* A-type lanthanum oxide, Si substitutional on La, charge 0, spin 1/2, about Cs symmetry, nucleus: La with 7 O at 2.33 to 2.84 Å, 3.8 Å from the atom with the most spin: DD-PBE0 on HSE06 geometries (remark: hardly checked against measurements for such a metal; this charge is never the stable one; probably depends on the cell's size; the orbital term is left out, and may be large; the isotropic part lacks core polarization) isotropic ¹³⁹La hyperfine coupling a 60.6 MHz, axial ¹³⁹La hyperfine coupling b (A∥ = a + 2b) 5.09 MHz